Computed values

formula	symmetry	case	method	remark	result
Cl-terminated Si(001)-(2×1)	-	reaction SiH4(g) + Cl* → H* + SiH3Cl(g) (exchange with a surface group; the two bonds swap partners) at a surface Ge atom next to Si, 2.36 nm² cell	HSE06-D3(BJ)//r²SCAN+rVV10	not checked against measurements; other bonds change too	reaction energy (from the separated reactants to the separated products) -0.20 eV; reaction energy (from the separated reactants to the adsorbed products, before desorption) -0.20 eV
OSG (SiCOH) with one methyl group per three Si atoms (modeled as Si₃₀C₁₀O₅₅H₃₀)	-	one HCl molecule, at one cell's bottleneck, centred 1.48 Å from the nearest atom of the undisturbed glass, closest contact H to H 1.78 Å	r²SCAN+rVV10	not checked against measurements; the glass is a bond-switching model; the top is approximate, as no saddle converged	barrier to permeation (highest point of the easiest path through the glass, relative to the free gas) -0.01 eV; barrier to diffusion (highest point of the easiest path through the glass, relative to the lowest site) 0.44 eV; zero-point correction to the barrier to permeation 0.03 eV
TiRuP	P6̄2m	r2SCAN structure	HSE06 + Boltzmann transport with a constant mean free path	not checked against measurements	transverse orbital magnetoresistance Δρ/ρ (averaged over three axes, with field times mean free path at 100 T nm) 0.59 %; transverse orbital magnetoresistance Δρ/ρ (averaged over three axes, with field times mean free path at 1000 T nm) 18 %; longitudinal orbital magnetoresistance Δρ/ρ (averaged over three axes, with field times mean free path at 100 T nm) 0.22 %; longitudinal orbital magnetoresistance Δρ/ρ (averaged over three axes, with field times mean free path at 1000 T nm) 6.3 %
a-Al₂O₃ (7.2 OH/nm²)	-	reaction O-H* + WF6 → O-WF5* + HF, 1.11 nm² cell, gas at 10 Pa	transition-state theory on HSE06-D3(BJ)//r²SCAN+rVV10	r2SCAN+rVV10 missed its lab check on sticking probabilities; a higher saddle may lie on the way; includes a surface proton's move; one patch of a glass that a learned potential made; other bonds change too; the slab has a lower form	log10 of the net rate per site in s⁻¹, ignoring competing reactions (150 °C) 0.6; log10 of the net rate per site in s⁻¹, ignoring competing reactions (250 °C) 3.1; log10 of the net rate per site in s⁻¹, ignoring competing reactions (350 °C) 3.9; log10 of the net rate per site in s⁻¹, ignoring competing reactions (450 °C) 3.5
CuAl	C2/m	off-center N on Cu's site, the 4i Cu site whose nearest neighbor is Al at 2.38 Å, cell with β = 125°	r²SCAN + defect scattering theory	not checked against measurements	residual resistivity in the dilute limit (averaged over directions) 24.4 μΩ cm per at.%; residual resistivity in the dilute limit (along a) 30.2 μΩ cm per at.%; residual resistivity in the dilute limit (along b) 21.1 μΩ cm per at.%; residual resistivity in the dilute limit (along c) 21.0 μΩ cm per at.%
AlN(0001), with NH2 on three in four of the top Al atoms and NH3 on the rest	-	band of the N-H stretch of hydrogen-bonded NH2 bonded to Al (3 modes per cell), 1.0 nm² cell	GGA-PBEsol	not checked against measurements; the slab has an unscreened polarization field; rough, from few k-points	infrared intensity (per cell, summed over both in-plane directions) 1300 km/mol
elementary step CHOH* + * → COH* + H* on Mo₃Si(110) with Si termination	-	-	RPBE//rev-vdW-DF2	-	activation barrier from the adsorbed reactant 0.69 eV
bare Ru(0001)	-	reaction [C6H17N2Si]* + Ru(dmbd)(CO)3 → [C6H17N2Si]Ru(dmbd)(CO)2* + CO (Ru(dmbd)(CO)3 = tricarbonyl(2,3-dimethylbutadiene)ruthenium) at a full inhibitor layer of bis(dimethylamino)dimethylsilane (bound by SiMe2(NMe2)2 → SiC6H17N2* + ½ H2; 1.9 per nm²), 1.57 nm² cell	r²SCAN+rVV10	an unconfirmed saddle	Bader charge of the reacting N atom at the transition state -1.46 e; Bader charge of the reacting Ru atom at the transition state 0.86 e; Bader charge of the reacting C atom at the transition state 1.06 e